formula & case & theory & remark & result \\
\hline
wurtzite AlN with Er on 25% of the cation sites & stress-free, one quasi-random Al36Er12N48 cell, single domain & LDA & not checked against measurements & second-order elastic constant C11 292 GPa; second-order elastic constant C12 141 GPa; second-order elastic constant C13 127 GPa; second-order elastic constant C33 253 GPa; second-order elastic constant C44 87 GPa \\
wurtzite AlN with Gd on 8.33% of the cation sites & (0001) film at -2% biaxial strain, one quasi-random Al44Gd4N48 cell, single domain & r2SCAN & not checked against measurements & second-order elastic constant C11 382 GPa; second-order elastic constant C12 161 GPa; second-order elastic constant C13 118 GPa; second-order elastic constant C33 378 GPa; second-order elastic constant C44 97 GPa \\
zinc- and silicon-codoped wurtzite AlN, with 16.7% and 16.7% of cation sites occupied, respectively & film orientation (0001), +3% biaxial strain, single quasi-random Al$_{32}$Zn$_{8}$Si$_{8}$N$_{48}$ supercell, mono-domain & r2SCAN & not checked against measurements & second-order elastic constant C11 327 GPa; second-order elastic constant C12 90 GPa; second-order elastic constant C13 98 GPa; second-order elastic constant C33 311 GPa; second-order elastic constant C44 118 GPa \\
charge-compensated wurtzite Al$_{0.67}$Sc$_{0.33}$N with 2.08% of the cation sites and 2.08% of the N sites vacant & no applied stress, one SQS realization with cell contents Al$_{31}$Sc$_{16}$N$_{47}$, uniformly poled (one domain) & LDA & - & second-order elastic constant C11 286 GPa; second-order elastic constant C12 152 GPa; second-order elastic constant C13 130 GPa; second-order elastic constant C33 155 GPa; second-order elastic constant C44 96 GPa \\
polar orthorhombic (Pca21) HfO2 with uncompensated vacancies on 3.12% of the O sites & (111) film at -2% biaxial strain, Hf32O62 cell, single domain, axis 1 the long one and 3 along the polarization as counted from fluorite & r²SCAN+rVV10 & not checked against measurements & second-order elastic constant C11 450 GPa; second-order elastic constant C22 417 GPa; second-order elastic constant C33 371 GPa; second-order elastic constant C23 137 GPa; second-order elastic constant C13 139 GPa; second-order elastic constant C12 188 GPa \\
polar orthorhombic (Pca21) ZrO$_{2}$ with Pb on 6.25% of the cation sites and compensating vacancies on 3.12% of the O sites & zero stress, single Zr$_{30}$Pb$_{2}$O$_{62}$ SQS, single domain, axis 1 ∥ long axis, axis 3 ∥ P (fluorite reference) & HSE06 & not checked against measurements & second-order elastic constant C11 311 GPa; second-order elastic constant C22 343 GPa; second-order elastic constant C33 340 GPa; second-order elastic constant C23 111 GPa; second-order elastic constant C13 85 GPa; second-order elastic constant C12 110 GPa \\
wurtzite AlN with In on 8.33% of the cation sites, with the dopants filling adjacent basal planes in turn & stress-free, Al44In4N48 cell, single domain & LDA & not checked against measurements & second-order elastic constant C11 373 GPa; second-order elastic constant C12 139 GPa; second-order elastic constant C13 111 GPa; second-order elastic constant C33 364 GPa; second-order elastic constant C44 105 GPa \\
polar orthorhombic ZrO$_{2}$ (space group Pca2_1) with 3.12% of the cations replaced by Lu and 3.12% by Ta & zero stress, single Zr$_{30}$LuTaO$_{64}$ SQS, single domain, axis 1 ∥ long axis, axis 3 ∥ P (fluorite reference) & HSE06 & not checked against measurements & second-order elastic constant C11 344 GPa; second-order elastic constant C22 400 GPa; second-order elastic constant C33 393 GPa; second-order elastic constant C23 129 GPa; second-order elastic constant C13 98 GPa; second-order elastic constant C12 131 GPa \\
Ti-alloyed polar Pca2₁ Hf$_{0.5}$Zr$_{0.5}$O$_{2}$ with Ti on 6.25% of cation sites & (111) layer strained biaxially by +1%, random alloy modelled by a single Hf$_{15}$Zr$_{15}$Ti$_{2}$O$_{64}$ SQS, no domain walls, long axis as 1 and polarization direction as 3, fluorite taken as the nonpolar reference & r²SCAN+rVV10 & not checked against measurements & second-order elastic constant C11 284 GPa; second-order elastic constant C22 373 GPa; second-order elastic constant C33 370 GPa; second-order elastic constant C23 108 GPa; second-order elastic constant C13 65 GPa; second-order elastic constant C12 95 GPa \\
polar orthorhombic (Pca21) HfO2 with Y on 6.25% of the cation sites and Ta on 6.25% of the cation sites & (001) film at +2% biaxial strain, one quasi-random Hf28Y2Ta2O64 cell, single domain, axis 1 the long one and 3 along the polarization as counted from fluorite & r2SCAN & not checked against measurements & second-order elastic constant C11 179 GPa; second-order elastic constant C22 364 GPa; second-order elastic constant C33 357 GPa; second-order elastic constant C23 103 GPa; second-order elastic constant C13 43 GPa; second-order elastic constant C12 45 GPa \\
wurtzite Al$_{0.67}$Sc$_{0.33}$N:Be (12.5% of cation sites) with compensating N vacancies (4.17% of N sites) & no applied stress, one SQS realization with cell contents Al$_{26}$Sc$_{16}$Be$_{6}$N$_{46}$, uniformly poled (one domain) & r2SCAN & not checked against measurements & second-order elastic constant C11 271 GPa; second-order elastic constant C12 137 GPa; second-order elastic constant C13 118 GPa; second-order elastic constant C33 178 GPa; second-order elastic constant C44 96 GPa \\
beryllium- and zirconium-codoped wurtzite GaN, with 8.33% and 8.33% of cation sites occupied, respectively & no applied stress, one SQS realization with cell contents Ga$_{40}$Be$_{4}$Zr$_{4}$N$_{48}$, uniformly poled (one domain) & r2SCAN & not checked against measurements & second-order elastic constant C11 330 GPa; second-order elastic constant C12 130 GPa; second-order elastic constant C13 105 GPa; second-order elastic constant C33 342 GPa; second-order elastic constant C44 87 GPa \\
polar orthorhombic (Pca21) HfO2 with Al on 3.12% of the cation sites and Ta on 3.12% of the cation sites & stress-free, one quasi-random Hf30AlTaO64 cell, single domain, axis 1 the long one and 3 along the polarization as counted from fluorite & HSE06 & not checked against measurements & second-order elastic constant C11 344 GPa; second-order elastic constant C22 415 GPa; second-order elastic constant C33 412 GPa; second-order elastic constant C23 131 GPa; second-order elastic constant C13 95 GPa; second-order elastic constant C12 129 GPa \\
boron- and lanthanum-codoped wurtzite AlN, with 12.5% and 12.5% of cation sites occupied, respectively & no applied stress, one SQS realization with cell contents Al$_{36}$B$_{6}$La$_{6}$N$_{48}$, uniformly poled (one domain) & r2SCAN & not checked against measurements & second-order elastic constant C11 230 GPa; second-order elastic constant C12 100 GPa; second-order elastic constant C13 108 GPa; second-order elastic constant C33 286 GPa; second-order elastic constant C44 80 GPa \\
polar orthorhombic (Pca21) HfO$_{2}$ with Ba on 3.12% of the cation sites and compensating vacancies on 1.56% of the O sites & (111) layer strained biaxially by +1%, random alloy modelled by a single Hf$_{31}$BaO$_{63}$ SQS, no domain walls, long axis as 1 and polarization direction as 3, fluorite taken as the nonpolar reference & r²SCAN+rVV10 & not checked against measurements & second-order elastic constant C11 354 GPa; second-order elastic constant C22 372 GPa; second-order elastic constant C33 376 GPa; second-order elastic constant C23 118 GPa; second-order elastic constant C13 99 GPa; second-order elastic constant C12 127 GPa \\
Al$_{0.67}$Sc$_{0.33}$N (wurtzite), Lu content 8.33% of cation sites & no applied stress, one SQS realization with cell contents Al$_{28}$Sc$_{16}$Lu$_{4}$N$_{48}$, uniformly poled (one domain) & r2SCAN & not checked against measurements & second-order elastic constant C11 286 GPa; second-order elastic constant C12 146 GPa; second-order elastic constant C13 131 GPa; second-order elastic constant C33 193 GPa; second-order elastic constant C44 99 GPa \\
polar orthorhombic (Pca21) HfO$_{2}$ with Mg on 3.12% of the cation sites and compensating vacancies on 1.56% of the O sites & (111) layer strained biaxially by +1%, random alloy modelled by a single Hf$_{31}$MgO$_{63}$ SQS, no domain walls, long axis as 1 and polarization direction as 3, fluorite taken as the nonpolar reference & PBEsol & not checked against measurements & second-order elastic constant C11 337 GPa; second-order elastic constant C22 375 GPa; second-order elastic constant C33 378 GPa; second-order elastic constant C23 121 GPa; second-order elastic constant C13 99 GPa; second-order elastic constant C12 126 GPa \\
polar orthorhombic (Pca21) HfO$_{2}$ with Co on 9.38% of the cation sites and compensating vacancies on 4.69% of the O sites & zero stress, single Hf$_{29}$Co$_{3}$O$_{61}$ SQS, single domain, axis 1 ∥ long axis, axis 3 ∥ P (fluorite reference) & r²SCAN+rVV10 & not checked against measurements & second-order elastic constant C11 346 GPa; second-order elastic constant C22 375 GPa; second-order elastic constant C33 377 GPa; second-order elastic constant C23 129 GPa; second-order elastic constant C13 117 GPa; second-order elastic constant C12 142 GPa \\
zinc- and titanium-codoped wurtzite Al$_{0.67}$Sc$_{0.33}$N, with 4.17% and 4.17% of cation sites occupied, respectively & no applied stress, one SQS realization with cell contents Al$_{28}$Sc$_{16}$Ti$_{2}$Zn$_{2}$N$_{48}$, uniformly poled (one domain) & LDA & not checked against measurements & second-order elastic constant C11 300 GPa; second-order elastic constant C12 161 GPa; second-order elastic constant C13 143 GPa; second-order elastic constant C33 167 GPa; second-order elastic constant C44 98 GPa \\
GaN (wurtzite), In content 16.7% of cation sites & film orientation (0001), +1% biaxial strain, single quasi-random Ga$_{40}$In$_{8}$N$_{48}$ supercell, mono-domain & r2SCAN & not checked against measurements & second-order elastic constant C11 313 GPa; second-order elastic constant C12 114 GPa; second-order elastic constant C13 92 GPa; second-order elastic constant C33 338 GPa; second-order elastic constant C44 88 GPa \\
B-doped wurtzite AlN with B on 25% of cation sites, confined to alternate (0001) planes & unstrained single-domain Al$_{36}$B$_{12}$N$_{48}$ supercell & PBEsol & not checked against measurements & second-order elastic constant C11 372 GPa; second-order elastic constant C12 130 GPa; second-order elastic constant C13 120 GPa; second-order elastic constant C33 403 GPa; second-order elastic constant C44 120 GPa \\
wurtzite AlN with Ca on 16.7% of the cation sites and Si on 16.7% of the cation sites & (0001) film at -1% biaxial strain, one quasi-random Al32Ca8Si8N48 cell, single domain & PBEsol & not checked against measurements & second-order elastic constant C11 305 GPa; second-order elastic constant C12 135 GPa; second-order elastic constant C13 102 GPa; second-order elastic constant C33 293 GPa; second-order elastic constant C44 81 GPa \\
indium- and yttrium-codoped wurtzite AlN, with 4.17% and 4.17% of cation sites occupied, respectively & no applied stress, one SQS realization with cell contents Al$_{44}$In$_{2}$Y$_{2}$N$_{48}$, uniformly poled (one domain) & r²SCAN+rVV10 & not checked against measurements & second-order elastic constant C11 370 GPa; second-order elastic constant C12 140 GPa; second-order elastic constant C13 112 GPa; second-order elastic constant C33 350 GPa; second-order elastic constant C44 110 GPa \\
magnesium- and titanium-codoped wurtzite AlN, with 12.5% and 12.5% of cation sites occupied, respectively & no applied stress, one SQS realization with cell contents Al$_{36}$Mg$_{6}$Ti$_{6}$N$_{48}$, uniformly poled (one domain) & LDA & not checked against measurements & second-order elastic constant C11 340 GPa; second-order elastic constant C12 147 GPa; second-order elastic constant C13 125 GPa; second-order elastic constant C33 257 GPa; second-order elastic constant C44 102 GPa \\
Sc-doped wurtzite AlN with Sc on 41.7% of cation sites, filling adjacent (0001) planes one after another & unstrained single-domain Al$_{28}$Sc$_{20}$N$_{48}$ supercell & HSE06 & - & second-order elastic constant C11 298 GPa; second-order elastic constant C12 126 GPa; second-order elastic constant C13 130 GPa; second-order elastic constant C33 240 GPa; second-order elastic constant C44 77 GPa \\
ZnO (wurtzite), Mg content 16.7% of cation sites & no applied stress, one SQS realization with cell contents Zn$_{40}$Mg$_{8}$O$_{48}$, uniformly poled (one domain) & HSE06 & not checked against measurements & second-order elastic constant C11 211 GPa; second-order elastic constant C12 118 GPa; second-order elastic constant C13 102 GPa; second-order elastic constant C33 209 GPa; second-order elastic constant C44 45 GPa \\
Pca2₁ Hf$_{0.5}$Zr$_{0.5}$O$_{2}$ & (101) layer strained biaxially by -2%, random alloy modelled by a single Hf$_{16}$Zr$_{16}$O$_{64}$ SQS, no domain walls, long axis as 1 and polarization direction as 3, fluorite taken as the nonpolar reference & PBEsol & not checked against measurements & second-order elastic constant C11 418 GPa; second-order elastic constant C22 379 GPa; second-order elastic constant C33 378 GPa; second-order elastic constant C23 134 GPa; second-order elastic constant C13 132 GPa; second-order elastic constant C12 180 GPa \\
wurtzite Al$_{0.67}$Sc$_{0.33}$N:Zn (6.25% of cation sites) with compensating N vacancies (2.08% of N sites) & no applied stress, one SQS realization with cell contents Al$_{29}$Sc$_{16}$Zn$_{3}$N$_{47}$, uniformly poled (one domain) & LDA & not checked against measurements & second-order elastic constant C11 285 GPa; second-order elastic constant C12 148 GPa; second-order elastic constant C13 132 GPa; second-order elastic constant C33 179 GPa; second-order elastic constant C44 89 GPa \\
gallium- and lutetium-codoped wurtzite AlN, with 4.17% and 4.17% of cation sites occupied, respectively & no applied stress, one SQS realization with cell contents Al$_{44}$Ga$_{2}$Lu$_{2}$N$_{48}$, uniformly poled (one domain) & LDA & not checked against measurements & second-order elastic constant C11 374 GPa; second-order elastic constant C12 144 GPa; second-order elastic constant C13 117 GPa; second-order elastic constant C33 348 GPa; second-order elastic constant C44 109 GPa \\
polar orthorhombic (space group No. 29) Hf$_{0.5}$Zr$_{0.5}$O$_{2}$ co-substituted with Al (6.25% of cation sites) and Ge (3.12% of cation sites) plus compensating O-site vacancies (1.56% of O sites) & zero stress, single Zr$_{15}$Hf$_{14}$Al$_{2}$GeO$_{63}$ SQS, single domain, axis 1 ∥ long axis, axis 3 ∥ P (fluorite reference) & PBEsol & not checked against measurements & second-order elastic constant C11 298 GPa; second-order elastic constant C22 375 GPa; second-order elastic constant C33 383 GPa; second-order elastic constant C23 133 GPa; second-order elastic constant C13 95 GPa; second-order elastic constant C12 124 GPa \\
zinc- and hafnium-codoped wurtzite AlN, with 25% and 25% of cation sites occupied, respectively & no applied stress, one SQS realization with cell contents Al$_{24}$Zn$_{12}$Hf$_{12}$N$_{48}$, uniformly poled (one domain) & LDA & not checked against measurements & second-order elastic constant C11 285 GPa; second-order elastic constant C12 149 GPa; second-order elastic constant C13 135 GPa; second-order elastic constant C33 196 GPa; second-order elastic constant C44 85 GPa \\
magnesium- and hafnium-codoped wurtzite AlN, with 16.7% and 16.7% of cation sites occupied, respectively & film orientation (0001), 0% biaxial strain, single quasi-random Al$_{32}$Mg$_{8}$Hf$_{8}$N$_{48}$ supercell, mono-domain & r2SCAN & not checked against measurements & second-order elastic constant C11 312 GPa; second-order elastic constant C12 137 GPa; second-order elastic constant C13 119 GPa; second-order elastic constant C33 234 GPa; second-order elastic constant C44 101 GPa \\